Computed values

At the SCAN0 level, Te2O2SeS (Pm) (remark: doubtful: it includes the strain energy of another functional's geometry) shows a mixing energy relative to TeOSe and TeOS in the P21/m structure of 2.735 meV/atom.